a-InGaZnO₄ model prepared by cooling at 270 K/ps, O atom (bonded to 2 Ga and 1 Zn; 2.94 Å from the defect) at an O vacancy (charge 0; the missing O was bonded to 1 In, 1 Ga and 2 Zn; nearest metals In at 1.6 Å, Zn at 1.8 Å, Ga at 2.3 Å, Zn at 2.8 Å and Ga at 3.4 Å)
functional: LAK on r²SCAN geometries
remark: such values missed their lab check; a learned potential made the glass
¹⁷O QCC (C_Q): 5.05 MHz